Calculated properties

compound  space group  case  theory  remark  result  observed
SrCaHgP₂(100) surface  Cmc2₁  film thickness 8.5 Å  HSE06 hybrid DFT  -  ⟨d_NN⟩ 2.672 Å; separation of the film's two opposite outermost atomic planes 6.821 Å; separation of the closest pair of atoms 2.496 Å  -
NaAuSe₂(010) surface  P2₁/c  film thickness 4.2 Å  HSE06 hybrid DFT  -  calculated band gap 2.12 eV  -
rock salt NpSe(110) surface  -  film thickness 8.0 Å  DFT-LDA  -  net magnetic moment μ 2.21 μB per atom  -
AgInSe2O8  C2/m  -  GAM  -  CBM effective mass 0.42 m0  -
Al8P5Bi2As  Pm  -  HSE06 hybrid DFT  -  E_form -0.47 eV per atom  -
SrRuTeO₆  P312  -  mBJ  -  largest on-site spin moment 1.550 Bohr magnetons  -
Ca₂LaTaO₆  C2/m  -  DFT (PBEsol)  -  lowest zone-center optical phonon frequency (negative if imaginary) -38.71 cm^-1  -
Co₂PtNi₂(001) surface  C2/m  film thickness 8.1 Å  DFT (PBEsol)  -  net magnetic moment μ 1.11 μB per atom  -
SrMgCu₂Zn₂(11-20) surface  P-3m1  film thickness 4.3 Å  TM  -  electron work function 3.63 eV  -
YIr₆Ge₃Si  P-6m2  neutral Ir self-interstitial (Irᵢ), simulation box of 33 atoms  r2SCAN meta-GGA  -  largest atomic shift in the host crystal 0.507 Å  -
BaZnIn₃  I4mm  neutral interstitial B atom (Bᵢ), vs. pure elements, 25 atoms/cell  DFT-LDA  doubtful: it includes the strain energy of another functional's geometry  ΔE_f 2.48 eV  -
Rb2RuCl5Br  I4mm  (100) surface, 14.1 Å film  r2SCAN meta-GGA  -  net magnetic moment μ 0.22 μB per atom  -
Hf2Ni3Cu4  C2/m  Sc substituting for Hf, 1 in 8  HSE06 hybrid DFT  -  density of states N(E) averaged over approximately E_F ± 0.4 eV 0.347 states/eV per atom  -
MgScAu2Si2  Amm2  Sn substituting for Si, 1 in 8  mBEEF  doubtful: it includes the strain energy of another functional's geometry  substitution energy E_sub 0.29 eV  -
Bi2InSb3Te9  P3m1  Sn substituting for Bi (site 1 of 2), 1 in 6  HSE06+D3(BJ)  -  calculated occupied-unoccupied gap 0.000 eV  -
Ti4CuGaN2  P-6m2  (11-20) surface, 7.4 Å film  HSE06 hybrid DFT  -  density of states N(E) averaged over approximately E_F ± 0.2 eV 0.397 states/eV per atom  -
TaCl₃Br  C2/m  -  rev-vdW-DF2  -  atomic volume 25.5 Å3/atom  -
Ca₄N₂ClI  R-3m  As incorporated on the N sublattice (AsN), 1 in every 8 substituted  HSE06 hybrid DFT  -  substitution energy E_sub 0.26 eV  -
Mo₃ReS₇Te  Pm  neutral S vacancy (VS) (site 2 of 7), simulation box of 24 atoms  r2SCAN meta-GGA  -  density of states N(E) averaged over approximately E_F ± 0.4 eV 0.344 states/eV per atom; spin polarization near the Fermi level 8.76 %; total spin magnetic moment of the cell 0.864 Bohr magnetons; largest on-site spin moment 0.286 Bohr magnetons  -
CdO(111) surface  Pm-3n  film thickness 5.4 Å  r2SCAN meta-GGA  -  ionisation energy 5.94 eV  -
Ga₂AlSb₃  P6₃mc  -  PET-MAD-S 1.6 (machine-learned potential)  -  E_form -0.23 eV per atom  -
1T-SiTe₂  -  Cu incorporated on the Si sublattice (CuSi), 1 in every 9 substituted  r2SCAN+rVV10  -  lattice parameter along the a axis 3.758 Å; unit-cell parameter c 6.761 Å; mean dopant–neighbour distance over the 6 closest atoms 2.695 Å; change in average atomic volume -1.275 %  -
NbW3S3Se5  Pm  neutral Nb interstitial, 24-atom cell  MS-PBEl  doubtful: the cells may differ in a second way, such as a distortion that only some of them made, so their differences needn't come from the stated change  density of states N(E) averaged over approximately E_F ± 0.4 eV 0.286 states/eV per atom  -
MgCd₃S₄  P3m1  Cu incorporated on the Mg sublattice (CuMg), 1 in every 4 substituted  RS-DDH  -  calculated largest spacing between adjacent energy levels near the Fermi level 1.298 eV; total spin magnetic moment of the cell 1 Bohr magnetons; largest on-site spin moment 0.529 Bohr magnetons  -
Hf₂Cr₃Mn  R-3m  neutral Cr vacancy (VCr), vs. pure elements, 24 atoms/cell  r2SCAN meta-GGA  -  ΔE_f 3.28 eV  -
Rb₂GeClI₂Br  Immm  -  vdW-DF2  -  CBM effective mass 0.25 m0  -
LaHg₂(11-20) surface  P6/mmm  film thickness 12.5 Å  r2SCAN meta-GGA  -  calculated band gap 0.00 eV  -
UPS  P4/nmm  -  DFT-LDA  -  density of states N(E) averaged over approximately E_F ± 0.4 eV 1.725 states/eV per atom; spin polarization near the Fermi level 47.98 %; largest on-site spin moment 1.686 Bohr magnetons  ordered moment = 1.6 μB (ZrSiS type, for U)
Ba₈Au₂P  C2/m  -  r2SCAN meta-GGA  -  density of states N(E) averaged over approximately E_F ± 0.4 eV 1.079 states/eV per atom  -
Hf3Ti2N5  I4/mmm  (001) surface, 11.0 Å film  mBEEF  doubtful: it includes the strain energy of another functional's geometry  surface energy 1.11 J/m²  -
kyanite (Al₂SiO₅)  P-1  Cd incorporated on the Al sublattice (CdAl) (site 2 of 4), 1 in every 8 substituted  DFT (PBEsol)  -  calculated largest spacing between adjacent energy levels near the Fermi level 4.471 eV; calculated occupied-unoccupied gap 0.000 eV  undoped Al2SiO5 (kyanite, P-1): band gap = 9.4 eV (300 K, normal-incidence specular reflectance)
KTlCl₂(11-20) surface  R3m  film thickness 8.7 Å  r2SCAN meta-GGA  -  surface energy 0.20 J/m²  -